Li6TaBiO8 (space group Fmm2) (-3% uniaxial strain along [010]) was studied in DFT-PBEsol, where its computed smallest direct gap equals 2.090 eV.

Within DD-r²SCANH, scheelite-type BaMoO4 (space group I41/a) (+3% uniaxial strain along [100]) is found to have a computed smallest direct gap of 6.990 eV. Measurements on unstrained BaMoO4 (scheelite, I41/a) find an optical gap of 4.5 eV (powder, ball-milled 5 h at 500 rpm, crystallite size 24 nm, UV-Vis absorption).

Within DFT (r2SCAN), La2LuO9Y3 (space group #156) (+1.6% (10-10) biaxial strain) is found to have a computed smallest direct gap of 4.522 eV.

Within DFT (r2SCAN), CGaOY (space group #166) (keeping the YAlCO lattice) is found to have a computed smallest direct gap of 2.050 eV.